Simulation summary

crystal, symmetry, case, method, remark, result
SrBi2O4, R-3m, p-type carriers, r²SCAN with spin–orbit coupling, -, thermoelectric power at 300 K and a carrier density of 1e+18 cm⁻³ 690 uV/K; thermoelectric power at 300 K and a carrier density of 1e+19 cm⁻³ 492 uV/K; thermoelectric power at 300 K and a carrier density of 1e+20 cm⁻³ 294 uV/K; thermoelectric power at 300 K and a carrier density of 1e+21 cm⁻³ 109 uV/K
AgBiO2, P21/m, electrons in the conduction band, r²SCAN with spin–orbit coupling, -, thermoelectric power at 300 K and a carrier density of 1e+18 cm⁻³ -405 uV/K; thermoelectric power at 300 K and a carrier density of 1e+19 cm⁻³ -214 uV/K; thermoelectric power at 300 K and a carrier density of 1e+20 cm⁻³ -70 uV/K
HgGa4As4S, R3m, electrons in the conduction band, HSE06 with spin–orbit coupling, -, thermoelectric power at 300 K and a carrier density of 1e+18 cm⁻³ -164 uV/K; thermoelectric power at 300 K and a carrier density of 1e+19 cm⁻³ -50 uV/K
ordered Mg0.5Hg0.5SnP2, I-4, p-type carriers, r²SCAN with spin–orbit coupling, "The undoped crystal's own electrons and holes change the coefficient by 10 μV/K or more up to 10¹⁸ per cm³ at 900 K, and the second set's often at heavier doping and lower temperature too. Those values hang on the gap, and on giving electrons and holes the same relaxation time. r2SCAN usually makes a gap too narrow. HSE06 gives these bands a gap of 1.33 eV", thermoelectric power at 300 K and a carrier density of 1e+18 cm⁻³ 540 uV/K; thermoelectric power at 300 K and a carrier density of 1e+19 cm⁻³ 345 uV/K; thermoelectric power at 300 K and a carrier density of 1e+20 cm⁻³ 173 uV/K; thermoelectric power at 300 K and a carrier density of 1e+21 cm⁻³ 56 uV/K
Sr2OTe, P4/nmm, p-type carriers, HSE06 with spin–orbit coupling, -, thermoelectric power at 300 K and a carrier density of 1e+18 cm⁻³ 549 uV/K; thermoelectric power at 300 K and a carrier density of 1e+19 cm⁻³ 351 uV/K; thermoelectric power at 300 K and a carrier density of 1e+20 cm⁻³ 161 uV/K; thermoelectric power at 300 K and a carrier density of 1e+21 cm⁻³ 39 uV/K
Bi6GeSe10, R-3m, holes, r²SCAN with spin–orbit coupling, "The undoped crystal's own electrons and holes change the coefficient by 10 μV/K or more up to 10¹⁸ per cm³ at 300 K, up to 10¹⁹ at 600 K and up to 10²⁰ at 900 K, and the second set's often at heavier doping and lower temperature too. Those values, of which some even have their sign reversed, hang on the gap, and on giving electrons and holes the same relaxation time. r2SCAN usually makes a gap too narrow. HSE06 gives these bands a gap of 0.18 eV", thermoelectric power at 300 K and a carrier density of 1e+18 cm⁻³ 181 uV/K; thermoelectric power at 300 K and a carrier density of 1e+19 cm⁻³ 151 uV/K; thermoelectric power at 300 K and a carrier density of 1e+20 cm⁻³ 140 uV/K; thermoelectric power at 300 K and a carrier density of 1e+21 cm⁻³ 46 uV/K
Zr2Pd2AlBi, I-42d, p-type carriers, HSE06 with spin–orbit coupling, -, thermoelectric power at 300 K and a carrier density of 1e+18 cm⁻³ 625 uV/K; thermoelectric power at 300 K and a carrier density of 1e+19 cm⁻³ 427 uV/K; thermoelectric power at 300 K and a carrier density of 1e+20 cm⁻³ 236 uV/K; thermoelectric power at 300 K and a carrier density of 1e+21 cm⁻³ 91 uV/K
CdPo (cadmium polonide), F-43m, p-type carriers, r²SCAN with spin–orbit coupling, "The undoped crystal's own electrons and holes change the coefficient by 10 μV/K or more up to 10¹⁹ per cm³ at 300 K, up to 10¹⁹ at 600 K and up to 10²⁰ at 900 K, and the second set's often at heavier doping and lower temperature too. Those values, of which some even have their sign reversed, hang on the gap, and on giving electrons and holes the same relaxation time. r2SCAN can close a real gap. HSE06 gives these bands no gap", thermoelectric power at 300 K and a carrier density of 1e+18 cm⁻³ -30 uV/K; thermoelectric power at 300 K and a carrier density of 1e+19 cm⁻³ 134 uV/K; thermoelectric power at 300 K and a carrier density of 1e+20 cm⁻³ 85 uV/K; thermoelectric power at 300 K and a carrier density of 1e+21 cm⁻³ 24 uV/K
Ca2AuN, Cmcm, electrons in the conduction band, r²SCAN with spin–orbit coupling, "The undoped crystal's own electrons and holes change the coefficient by 10 μV/K or more up to 10²⁰ per cm³ at 300 K, up to 10²⁰ at 600 K and up to 10²⁰ at 900 K, and the second set's often at heavier doping and lower temperature too. Those values, of which some even have their sign reversed, hang on the overlap, and on giving electrons and holes the same relaxation time. r2SCAN can close a real gap. HSE06 gives these bands no gap", thermoelectric power at 300 K and a carrier density of 1e+18 cm⁻³ 22 uV/K; thermoelectric power at 300 K and a carrier density of 1e+19 cm⁻³ 19 uV/K; thermoelectric power at 300 K and a carrier density of 1e+20 cm⁻³ -20 uV/K; thermoelectric power at 300 K and a carrier density of 1e+21 cm⁻³ -21 uV/K
MoP4 (molybdenum tetraphosphide), C2/c, p-type carriers, HSE06 with spin–orbit coupling, -, thermoelectric power at 300 K and a carrier density of 1e+18 cm⁻³ -10 uV/K; thermoelectric power at 300 K and a carrier density of 1e+19 cm⁻³ 111 uV/K; thermoelectric power at 300 K and a carrier density of 1e+20 cm⁻³ 84 uV/K; thermoelectric power at 300 K and a carrier density of 1e+21 cm⁻³ 22 uV/K
cubic lanthanum aluminate, -, p-type carriers, r²SCAN with spin–orbit coupling, -, thermoelectric power at 300 K and a carrier density of 1e+18 cm⁻³ 741 uV/K; thermoelectric power at 300 K and a carrier density of 1e+19 cm⁻³ 543 uV/K; thermoelectric power at 300 K and a carrier density of 1e+20 cm⁻³ 346 uV/K; thermoelectric power at 300 K and a carrier density of 1e+21 cm⁻³ 159 uV/K
Ga2TaSbO8, Cmmm, electrons, HSE06 with spin–orbit coupling, -, thermoelectric power at 300 K and a carrier density of 1e+18 cm⁻³ -485 uV/K; thermoelectric power at 300 K and a carrier density of 1e+19 cm⁻³ -292 uV/K; thermoelectric power at 300 K and a carrier density of 1e+20 cm⁻³ -134 uV/K; thermoelectric power at 300 K and a carrier density of 1e+21 cm⁻³ -44 uV/K
YSiTe3, P-31m, p-type carriers, r²SCAN with spin–orbit coupling, "The undoped crystal's own electrons and holes change the coefficient by 10 μV/K or more up to 10¹⁸ per cm³ at 900 K, and the second set's often at heavier doping and lower temperature too. Those values hang on the gap, and on giving electrons and holes the same relaxation time. r2SCAN usually makes a gap too narrow. HSE06 gives these bands a gap of 1.21 eV", thermoelectric power at 300 K and a carrier density of 1e+18 cm⁻³ 504 uV/K; thermoelectric power at 300 K and a carrier density of 1e+19 cm⁻³ 309 uV/K; thermoelectric power at 300 K and a carrier density of 1e+20 cm⁻³ 137 uV/K; thermoelectric power at 300 K and a carrier density of 1e+21 cm⁻³ 55 uV/K
Ca2GeSiN4, I-4, electrons, r²SCAN with spin–orbit coupling, -, thermoelectric power at 300 K and a carrier density of 1e+18 cm⁻³ -372 uV/K; thermoelectric power at 300 K and a carrier density of 1e+19 cm⁻³ -190 uV/K; thermoelectric power at 300 K and a carrier density of 1e+20 cm⁻³ -119 uV/K; thermoelectric power at 300 K and a carrier density of 1e+21 cm⁻³ -113 uV/K
CaYCuS3, Cmcm, electrons in the conduction band, HSE06 with spin–orbit coupling, -, thermoelectric power at 300 K and a carrier density of 1e+18 cm⁻³ -458 uV/K; thermoelectric power at 300 K and a carrier density of 1e+19 cm⁻³ -264 uV/K; thermoelectric power at 300 K and a carrier density of 1e+20 cm⁻³ -99 uV/K; thermoelectric power at 300 K and a carrier density of 1e+21 cm⁻³ -24 uV/K
Zn2Sn2Sb3P, C2, electrons, HSE06 with spin–orbit coupling, -, thermoelectric power at 300 K and a carrier density of 1e+18 cm⁻³ -330 uV/K; thermoelectric power at 300 K and a carrier density of 1e+19 cm⁻³ -155 uV/K; thermoelectric power at 300 K and a carrier density of 1e+20 cm⁻³ -59 uV/K
TaVO5, Pnma, electrons in the conduction band, r²SCAN with spin–orbit coupling, -, thermoelectric power at 300 K and a carrier density of 1e+18 cm⁻³ -464 uV/K; thermoelectric power at 300 K and a carrier density of 1e+19 cm⁻³ -270 uV/K; thermoelectric power at 300 K and a carrier density of 1e+20 cm⁻³ -115 uV/K; thermoelectric power at 300 K and a carrier density of 1e+21 cm⁻³ -28 uV/K
BiTeO4, Cc, p-type carriers, r²SCAN with spin–orbit coupling, -, thermoelectric power at 300 K and a carrier density of 1e+18 cm⁻³ 679 uV/K; thermoelectric power at 300 K and a carrier density of 1e+19 cm⁻³ 481 uV/K; thermoelectric power at 300 K and a carrier density of 1e+20 cm⁻³ 285 uV/K; thermoelectric power at 300 K and a carrier density of 1e+21 cm⁻³ 102 uV/K
SrLaAuTe2Se, Cmcm, electrons in the conduction band, r²SCAN with spin–orbit coupling, "The undoped crystal's own electrons and holes change the coefficient by 10 μV/K or more up to 10¹⁸ per cm³ at 900 K, and the second set's often at heavier doping and lower temperature too. Those values hang on the gap, and on giving electrons and holes the same relaxation time. r2SCAN usually makes a gap too narrow. HSE06 gives these bands a gap of 1.34 eV", thermoelectric power at 300 K and a carrier density of 1e+18 cm⁻³ -456 uV/K; thermoelectric power at 300 K and a carrier density of 1e+19 cm⁻³ -263 uV/K; thermoelectric power at 300 K and a carrier density of 1e+20 cm⁻³ -104 uV/K; thermoelectric power at 300 K and a carrier density of 1e+21 cm⁻³ -30 uV/K
ZnInGaSe3S, P1, p-type carriers, HSE06 with spin–orbit coupling, -, thermoelectric power at 300 K and a carrier density of 1e+18 cm⁻³ 479 uV/K; thermoelectric power at 300 K and a carrier density of 1e+19 cm⁻³ 292 uV/K; thermoelectric power at 300 K and a carrier density of 1e+20 cm⁻³ 157 uV/K; thermoelectric power at 300 K and a carrier density of 1e+21 cm⁻³ 64 uV/K
NaPO3NH3 (monosodium phosphoramidate), P63, p-type carriers, r²SCAN with spin–orbit coupling, "The holes are so heavy that they may hop rather than move in bands, which the calculation assumes", thermoelectric power at 300 K and a carrier density of 1e+18 cm⁻³ 788 uV/K; thermoelectric power at 300 K and a carrier density of 1e+19 cm⁻³ 590 uV/K; thermoelectric power at 300 K and a carrier density of 1e+20 cm⁻³ 391 uV/K; thermoelectric power at 300 K and a carrier density of 1e+21 cm⁻³ 195 uV/K
AgMoO3F, P21/m, electrons in the conduction band, HSE06 with spin–orbit coupling, -, thermoelectric power at 300 K and a carrier density of 1e+18 cm⁻³ -602 uV/K; thermoelectric power at 300 K and a carrier density of 1e+19 cm⁻³ -405 uV/K; thermoelectric power at 300 K and a carrier density of 1e+20 cm⁻³ -218 uV/K; thermoelectric power at 300 K and a carrier density of 1e+21 cm⁻³ -103 uV/K
Cs2NaVO4, P21/m, electrons in the conduction band, HSE06 with spin–orbit coupling, -, thermoelectric power at 300 K and a carrier density of 1e+18 cm⁻³ -664 uV/K; thermoelectric power at 300 K and a carrier density of 1e+19 cm⁻³ -466 uV/K; thermoelectric power at 300 K and a carrier density of 1e+20 cm⁻³ -271 uV/K; thermoelectric power at 300 K and a carrier density of 1e+21 cm⁻³ -99 uV/K
PdSi3P2, P1, holes, HSE06 with spin–orbit coupling, -, thermoelectric power at 300 K and a carrier density of 1e+18 cm⁻³ 469 uV/K; thermoelectric power at 300 K and a carrier density of 1e+19 cm⁻³ 280 uV/K; thermoelectric power at 300 K and a carrier density of 1e+20 cm⁻³ 124 uV/K; thermoelectric power at 300 K and a carrier density of 1e+21 cm⁻³ 37 uV/K